First-principles data

We ran PBEsol on yttrium oxyselenide (Y2O2Se) [P-3m1] (uniaxial strain ∥ [0001]: +1%) and found that its electron effective mass is 0.61 m_e.

We ran PBEsol on Pb2Mg2S3Se [P3m1] and found that its electron effective mass is 0.63 m_e.